First-principles data

With r2SCAN+rVV10, we obtain for the (11-20) face of AcScTeO6 [P312, trigonal] (8.0 Å thick) a conduction band minimum below the vacuum level of 4.14 eV.

With GGA-PBEsol, we obtain for a Cl-for-F substitution in SrPdF6 [R-3m, rhombohedral] (1-in-24 replacement) an average distance from the dopant site to its nearest neighbor of 2.232 Å and a ΔV_atom/V_atom of 21.80 %.

Calculations on an Al-for-Ga substitution (16-fold site) in Y7Ga3N2 [P2/m, monoclinic] (1-in-6 replacement) with r²SCAN yield a unit cell dimension a of 4.763 Å, a b-axis lattice constant of 4.629 Å, a c-axis lattice parameter of 12.16 Å, an average distance from the dopant site to its 16 nearest neighbors of 3.532 Å and a ΔV_atom/V_atom of 0.174 %.

With HISS, we obtain for the (100) face of FeCoHfSi2 [I-4m2, tetragonal] (7.5 Å thick) (remark: doubtful: it includes the strain energy of another functional's geometry) an E_surf of 3.08 J m⁻².

Calculations on Sr3SnTe4 [Pmm2, orthorhombic] with HSE yield a calculated Eg of 1.33 eV.

With DFT-LDA, we obtain for the (11-20) face of MgPb2Sn2S5 [R3m, rhombohedral] (8.0 Å thick) a calculated lowest direct bandgap of 1.434 eV.

Calculations on a Pt-for-Ni substitution in NiAg2CuO4 [P2/m, monoclinic] (1-in-4 replacement) with HSE yield a DOS within ~0.4 eV of EF of 0.006 states/eV per atom, a net magnetic moment of the simulation cell (spin only) of 4 Bohr magnetons and a largest local spin magnetic moment μ_spin of 0.745 Bohr magnetons.

With r²SCAN, we obtain for the (11-20) face of K5AuP2 [R-3m, rhombohedral] (8.3 Å thick) (remark: doubtful: it includes the strain energy of another functional's geometry) an E_surf of 0.45 J m⁻².